r2SCAN gives a neutral missing zinc atom (v_Zn) in Cu3TiZn4 (space group P4/mmm, #123) (pure-element reservoirs, 32-atom supercell) a defect formation energy of 1.5 eV.
PET-OMAD-S (machine-learned potential) gives a neutral molybdenum-on-zinc antisite defect (Mo_Zn) in MoZn3 (space group Pm-3m, #221) (Zn-rich case, periodic cell with 32 atoms) a defect formation energy of 1.8 eV.
HSE06 gives a neutral titanium-on-niobium antisite defect (Ti_Nb) (next to 4 Cu, 8 Nb and 2 Ti) in CuNb2Ti (space group P4mm, #99) (pure-element reservoirs, 32-atom supercell) (remark: doubtful: it includes the strain energy of another functional's geometry) a defect formation energy of -0.1 eV.
PBEsol predicts that a neutral missing zirconium atom (v_Zr) in Ge3Pd3SiZr (space group Pm, #6) (pure-element reservoirs, 32-atom supercell) has a defect formation energy of 2.2 eV.